First-principles data

1. Al1 Ir2 Mn1 [No. 123]: r2SCAN meta-GGA computed bandgap 0.00 eV
2. MgO [Pm-3m]: DD-r2SCANH computed bandgap 5.76 eV [observed: MgO (magnesia, Fm-3m): band gap = 7.8 eV]